Calculated properties

Crystal	Space group	Functional	Result
YRhPdAu	Pmmm, #47	r2SCAN meta-GGA	reflectance (450 nm) 55 %; reflectance (550 nm) 52 %; reflectance (633 nm) 51 %; reflectance (650 nm) 50 %
ZrMnCoP$_{2}$	I$\bar{4}$m2, #119	r2SCAN meta-GGA	electrons per atom (filled shells, Zr 4d) 3.2; band centre from the Fermi level (filled shells, Zr 4d) -3.31 eV; electrons per atom (filled shells, Mn 3d) 6.2; band centre from the Fermi level (filled shells, Mn 3d) -2.10 eV; electrons per atom (filled shells, Co 3d) 8.0; band centre from the Fermi level (filled shells, Co 3d) -2.59 eV
TlIBr$_{4}$	C2/c, #15	r2SCAN+rVV10 shifted to the HSE06 gap	refractive index at 589 nm (nearly perpendicular to the ab plane) 2.58; refractive index at 589 nm (along b) 2.61; refractive index at 589 nm (at 5° from a) 3.49
Np$_{3}$Te$_{4}$	I$\bar{4}$3d, #220	r2SCAN+rVV10	site moments (Np) 4.01 μB; site moments (Te) -0.07 μB